Computed values

1. Au1 Mn2 Rh1 Sb2 (space group #115): LAK (remark: doubtful: the cell and its end members may not have kept one structure) E_mix (ref. MnRhSb and MnAuSb, both F-43m) -52.7 meV atom⁻¹